Simulation summary

## amorphous SiO2 with 4.1 OH per nm², reaction O-SiH3* + H2O → O-SiH2(OH)* + H2 (co-reactant's ligand exchange; following O-H* + SiH3(NiPr2) → O-SiH3* + HNiPr2; the grafted Si is bonded to one O of the surface), 1.45 nm² cell
r2SCAN+rVV10 results
remark: not checked against measurements; one patch of a glass that a learned potential made
adsorption energy before reaction (negative if bound): -0.68 eV
reaction energy (from the separated reactants to the separated products): -1.33 eV
reaction energy (from the separated reactants to the adsorbed products, before desorption): -1.36 eV
desorption energy of the gaseous product: 0.03 eV

## H-terminated Si(001)-(2×1) under +1.5% biaxial strain, reaction Ge2H6(g) + H* → GeH3* + GeH4(g) (exchange with a surface group; the molecule's Ge atom gives one of its own H atoms to the leaving group, and takes the surface's) at a surface Si atom, 2.44 nm² surface cell
rev-vdW-DF2//r2SCAN+rVV10 results
remark: not checked against measurements
adsorption energy before reaction (negative if bound): -0.37 eV
reaction energy (from the separated reactants to the separated products): -0.17 eV
reaction energy (from the separated reactants to the adsorbed products, before desorption): -0.39 eV
desorption energy of the gaseous product: 0.22 eV